Calculated properties

a free-standing (010) film of 6 cation layers cut from antipolar orthorhombic (Pbca) HfO2, indexed on a 10.0 × 5.2 × 5.0 Å cell, with 5 H2O taken up on each face per 50 Å² cell by PBEsol on r2SCAN+rVV10 geometries (remark: not checked against measurements; some molecules are loosely bound and turn easily; sensitive to the arrangement of H) -> abs. face-to-face vacuum-level offset 0.00 eV
free-standing ZrO2 slab (parent phase: monoclinic P21/c, orientation: (-101), cation layers: 8), 3 HCl(ads) per side per cell, cell area 35 Å² by PBEsol on r2SCAN+rVV10 geometries (remark: not checked against measurements; sensitive to the arrangement of H) -> abs. face-to-face vacuum-level offset 0.01 eV